{"compound": "amorphous InGaZnO4 of low density (4.75 g/cm³)", "system": "O atom (bonded to 2 Ga and 1 Zn at 1.80 to 2.03 Å), defect-free, quenched sample 6", "method": "r²SCAN", "remark": "such values missed their lab check; a learned potential made the glass; the sign means little, as η is near 1", "nuclear quadrupole coupling constant C_Q of ¹⁷O [MHz]": 3.88, "electric-field-gradient (EFG) asymmetry η": 0.90}